With PBEsol, we obtain for randomly placed Al atoms on Ta sites in C1 Ta1 in Fm3̄m (2.9 defects per 100 lattice sites, i.e. 6% of the Ta sublattice) a density of 14.1 g/cm³ and a volume change from the perfect crystal with as many sites (uncertain by 0.5 points or more) of -0.7 %.
Calculations on tetragonal P42/nmc Hf₀.₅Zr₀.₅O₂ with Ge and Ti substituting 3.12% and 3.12% of the cations, respectively (fully relaxed, single Hf₁₅Zr₁₅GeTiO₆₄ SQS) with r2SCAN+rVV10 yield a density of 8.105 g/cm³.
With r2SCAN+rVV10, we obtain for tetragonal (P42/nmc) Hf₀.₅Zr₀.₅O₂:Mg with Mg at a cation-site fraction of 6.25% and compensating V_O at an O-site fraction of 3.12% (coherent with the (111) plane of the polar phase at 0% biaxial strain, in its own most stable orientation, one SQS supercell (Hf₁₅Zr₁₅Mg₂O₆₂)) (remark: the tetragonal cell is distorted, and is tetragonal only on average) a density of 7.990 g/cm³ and an effective polar phonon frequency of 247 cm-1.
Calculations on w-Zn₀.₆₇Mg₀.₃₃O with 2.08% Se on the anion sublattice (fully relaxed, single Zn₃₂Mg₁₆O₄₇Se SQS) with r2SCAN+rVV10 yield a density of 4.825 g/cm³, an effective polar phonon frequency (perpendicular to c) of 435 cm-1 and an effective polar phonon frequency (along c) of 400 cm-1.
With r2SCAN+rVV10, we obtain for Hf₀.₅Zr₀.₅O₂:La (6.25 cat%) in the monoclinic P21/c phase with compensating V_O on 1.56% of sites (coherent with the (111) plane of the polar phase at -3% biaxial strain, in its own most stable orientation, one SQS supercell (Hf₁₅Zr₁₅La₂O₆₃)) a density of 8.080 g/cm³ and an effective polar phonon frequency of 329 cm-1.
With r2SCAN+rVV10, we obtain for Pca21-phase HfO₂ doped with 6.25% Al and 3.12% Ti (cation-site basis) and containing 1.56% compensating O vacancies (O-site basis) (fully relaxed, single Hf₂₉Al₂TiO₆₃ SQS) a density of 9.956 g/cm³ and an effective polar phonon frequency of 287 cm-1.
With rev-vdW-DF2, we obtain for solid In2(NMe2)4(Me)2 (molecular crystal (hypothetical), prototype: Ga analogue, space group: P21/c, f.u. per primitive cell: 4, disorder: approximated by an ordered model) (remark: the real compound may be bridged, and far less volatile) a density of 1.708 g/cm³ and a lattice constant along the unique axis of 15.636 Å.
With PBEsol, we obtain for randomly placed interstitial C atoms in Co1 Si2 in Fm3̄m (2.9 for every 100 sites of the host lattice, starting from the site picked by a density functional theory search) (remark: the interstitials may not be on their most stable site) a density of 5.02 g/cm³ and a volume change from the perfect crystal with as many sites (uncertain by 0.5 points or more) of 2.4 %.
Calculations on HfO₂:Sr (3.12 cat%) in the monoclinic P21/c phase with compensating V_O on 1.56% of sites (coherent with the (111) plane of the polar phase at -1% biaxial strain, in its own most stable orientation, one SQS supercell (Hf₃₁SrO₆₃)) with r2SCAN+rVV10 (remark: the monoclinic phase is strongly distorted) yield a density of 9.911 g/cm³ and an effective polar phonon frequency of 289 cm-1.
With r2SCAN+rVV10, we obtain for wurtzite AlN with 8.33% Y on the cation sublattice ((0001) film, ε_xx = ε_yy = 0%, single SQS cell (Al₄₄Y₄N₄₈)) a density of 3.516 g/cm³, an effective polar phonon frequency (perpendicular to c) of 637 cm-1 and an effective polar phonon frequency (along c) of 567 cm-1.
Calculations on the P21/c monoclinic phase of HfO₂ with Si dopants on 3.12% of cation sites and Sn co-dopants on 3.12% (fully relaxed, single Hf₃₀SiSnO₆₄ SQS) with r2SCAN+rVV10 yield a density of 9.899 g/cm³ and an effective polar phonon frequency of 345 cm-1.
Calculations on wurtzite Al₀.₆₇Sc₀.₃₃N in which Zn replaces 18.8% of the cations and 6.25% of the N sites are left vacant for charge compensation (fully relaxed, single Al₂₃Sc₁₆Zn₉N₄₅ SQS) with r2SCAN+rVV10 yield a density of 3.702 g/cm³, an effective polar phonon frequency (perpendicular to c) of 577 cm-1 and an effective polar phonon frequency (along c) of 427 cm-1.
With r2SCAN+rVV10, we obtain for polar orthorhombic HfO₂ (space group 29) with a cation-site Ce fraction of 6.25% ((001) film, ε_xx = ε_yy = 0%, single SQS cell (Hf₃₀Ce₂O₆₄)) a density of 10.281 g/cm³ and an effective polar phonon frequency of 303 cm-1.
With r2SCAN+rVV10, we obtain for wurtzite AlN with Y on 33.3% of the cation sites ((0001) film at -3% biaxial strain, one quasi-random Al32Y16N48 cell) a density of 4.207 g/cm³, an effective polar phonon frequency (perpendicular to c) of 545 cm-1 and an effective polar phonon frequency (along c) of 492 cm-1.
With r2SCAN+rVV10, we obtain for hafnium-doped wurtzite AlN (6.25% of the cation sites) with 2.08% compensating cation vacancies ((0001) film, ε_xx = ε_yy = +3%, single SQS cell (Al₄₄Hf₃N₄₈)) a density of 3.751 g/cm³, an effective polar phonon frequency (perpendicular to c) of 608 cm-1 and an effective polar phonon frequency (along c) of 537 cm-1.
Calculations on tetragonal (P42/nmc) Hf₀.₅Zr₀.₅O₂:Ba with Ba at a cation-site fraction of 3.12% and compensating V_O at an O-site fraction of 1.56% (coherent with the (111) plane of the polar phase at +3% biaxial strain, in its own most stable orientation, one SQS supercell (Zr₁₆Hf₁₅BaO₆₃)) with r2SCAN+rVV10 (remark: the tetragonal cell is distorted, and is tetragonal only on average) yield a density of 7.900 g/cm³ and an effective polar phonon frequency of 255 cm-1.